| formula | space group | case | theory | remark | result |
|---|---|---|---|---|---|
| FeCoPtMn | Pmmm, orthorhombic | - | PBEsol | not the ground state | density 12.85 g cm⁻³; average nearest-neighbour interatomic distance 2.544 Å; lattice constant a 3.584 Å; lattice constant b 3.612 Å; unit cell dimension c 3.640 Å; mean distance between the manganese site and the 12 closest atoms 2.554 Å |
| W3MoSe8 | P-6m2 | -2% biaxial strain in the (0001) plane | PBE+D3(BJ) | - | atomic volume 19.2 Å^3/atom |